DFT results

With r2SCAN meta-GGA, we obtain for an O atom (bonded to 1 In and 3 Zn; 3.17 Å from the defect) at an O vacancy (charge 0; the missing O was bonded to 1 In and 3 Zn; nearest metals In at 1.9 Å, Zn at 2.0 Å, Zn at 2.3 Å, Zn at 2.4 Å and In at 2.9 Å) in amorphous indium-zinc oxide (1:1 In:Zn) (remark: such values missed their lab check; a learned potential made the glass; it may ionize in a larger cell) a ¹⁷O C_Q of -1.66 MHz and a η_Q of 0.51.
Calculations on an O atom (bonded to 2 Ga and 2 Zn; 3.84 Å from the defect) at interstitial H (charge -1; as a hydroxyl; nearest metals Ga at 2.3 Å, Zn at 2.4 Å, Zn at 2.5 Å, Zn at 2.6 Å and In at 2.6 Å) in a-InGaZnO₄ obtained at a quenching rate of 3 K ps⁻¹ with HSE06 on r2SCAN geometries (remark: such values missed their lab check; a learned potential made the glass; it may ionize in a larger cell; metals trap two of the electrons, and in HSE06 such forms are almost never as stable as charge +1) yield a ¹⁷O C_Q of 4.09 MHz.
Calculations on an O atom (bonded to 4 In; 3.77 Å from the defect) at an O vacancy holding one H (charge -1; as H on metal; the missing O was bonded to 3 In and 1 Ga; nearest metals Ga at 1.6 Å, In at 1.8 Å, In at 2.3 Å, In at 2.7 Å and In at 3.4 Å) in amorphous In-Ga-Zn oxide (In:Ga:Zn = 3:1:1) with HSE06 on r2SCAN geometries (remark: such values missed their lab check; a learned potential made the glass; metals trap two of the electrons, and in HSE06 such forms are almost never as stable as charge +1) yield a ¹⁷O C_Q of 5.63 MHz.
With r2SCAN with semicore states, we obtain for an O atom (bonded to 1 In, 1 Ga and 1 Zn at 1.83 to 2.16 Å) in amorphous 2:1:2 indium-gallium-zinc oxide (defect-free, quenched sample 6) (remark: such values missed their lab check; a learned potential made the glass) a ¹⁷O C_Q of 4.94 MHz.
Calculations on an O atom (bonded to 2 In and 1 Ga; 3.12 Å from the defect) at an O vacancy with one H 2.6 Å away (charge -1; as H on metal; the missing O was bonded to 3 In; the metals nearest to the vacant site are In at 1.6 Å, In at 2.2 Å, In at 2.5 Å, In at 2.8 Å and Ga at 3.0 Å) in amorphous indium-gallium oxide (3:1 In:Ga) with LAK on r2SCAN geometries (remark: such values missed their lab check; a learned potential made the glass; it may ionize in a larger cell; metals trap two of the electrons, and in HSE06 such forms are almost never as stable as charge +1) yield a ¹⁷O C_Q of 5.83 MHz.
With LAK on r2SCAN geometries, we obtain for an O atom (bonded to 2 In and 2 Zn at 1.94 to 2.18 Å) in amorphous indium-zinc oxide (1:2 In:Zn) (defect-free, quenched sample 7) (remark: such values missed their lab check; a learned potential made the glass) a ¹⁷O C_Q of -2.11 MHz.
With r2SCAN meta-GGA, we obtain for an O atom (bonded to 1 In and 3 Ga; 2.86 Å from the defect) at an O vacancy holding two H (charge 0; as two H on metals; the missing O was bonded to 1 In, 2 Ga and 1 Zn; nearest metals Ga at 2.0 Å, Ga at 2.2 Å, In at 2.3 Å, Zn at 2.8 Å and Ga at 3.4 Å) in amorphous In-Ga-Zn oxide (In:Ga:Zn = 2:3:1) (remark: such values missed their lab check; a learned potential made the glass) a ¹⁷O C_Q of -2.71 MHz and a η_Q of 0.82.
With LAK on r2SCAN geometries, we obtain for an O atom (bonded to 3 In; 2.64 Å from the defect) at interstitial H (charge -1; as H on metal; nearest metals Zn at 1.6 Å, In at 1.9 Å, In at 2.8 Å, Ga at 3.1 Å and In at 3.4 Å) in amorphous 3:2:1 indium-gallium-zinc oxide (remark: such values missed their lab check; a learned potential made the glass; usually not the lowest form at this charge; includes a lasting rearrangement of the glass) a ¹⁷O C_Q of 5.08 MHz.